Calculated properties

We ran PBEsol on a defect pair of a substitutional N impurity and a substitutional S impurity in Ge (at the measured lattice, charge +1, C3v symmetry) and found that its N–Ge separation averaged over 3 neighbours of the defect's nitrogen atom (64-site supercell, single-k-point sampling) is 1.944 angstrom and its S–Ge separation averaged over 3 neighbours of the defect's sulfur atom (64-site supercell, single-k-point sampling) is 2.405 angstrom.